First-principles data

Sc2CoPt3Ag2 in Fmmm | PET-OMat-S (machine-learned potential) (remark: doubtful: the cell and its end members may not have kept one structure) | ΔH_mix relative to ScPt2Ag (P4/mmm) and ScCo2Ag (P4/mmm) 3.396 meV atom⁻¹
ScCoPtAg in Pmmm | DFT (LDA) (remark: doubtful: it includes the strain energy of another functional's geometry) | ΔH_mix relative to ScPt2Ag (P4/mmm) and ScCo2Ag (P4/mmm) 3.407 meV atom⁻¹